Within rVV10, trigonal Al₃B₃N₄Sb₂ (P3m1) (remark: doubtful: it includes the strain energy of another functional's geometry) is found to have a formation energy per atom of 0.05 eV atom⁻¹.
Within PBEsol, alpha-PbO2-type O₂Sn (Pbcn) is found to have a ΔE relative to the rutile structure of 14.21 meV/atom.
Within SevenNet-0 (machine-learned potential), MgHg3S3Se (Pm) (+1% biaxial strain in the (001) plane) is found to have a strain energy per atom of 0.997 meV/atom and a mean in-plane stress σ∥ (positive = tensile) of 0.600 GPa.
zinc-blende GeSi (F4̄3m) (at p = 3 GPa) was studied in LDA, where its cell length a equals 5.437 Å, its volumetric mass density equals 4.163 g/cm3, its mean nearest-neighbour distance equals 2.354 Å, its shortest bond length from Si to its first coordination sphere equals 2.354 Å, its d_max from Si to its first coordination shell equals 2.354 Å and its relative volume variation equals -3.206 %.
monoclinic O₆Pb₂SnTi (Pm) was studied in r2SCAN (remark: doubtful: it includes the strain energy of another functional's geometry), where its energy relative to the Pmm2 phase equals -17.17 meV/atom.
wurtzite InP (P63mc) was studied in LDA, where its Debye temperature from elastic constants equals 298.4 K. Experiment gives InP (zincblende, F-43m) a Debye temperature of 321 K (0 K).
Within GLLB-SC, cubic Al₃As₄In (P4̄3m) (+1.5% [001] uniaxial strain) is found to have a conduction-band effective mass of 0.13 m₀.
HfTi3Se8 (I-42m) was studied in GFN1-xTB (tight binding) (remark: doubtful; without LO-TO splitting), where its highest phonon wavenumber at q = 0 (without LO–TO splitting) equals 198 cm-1.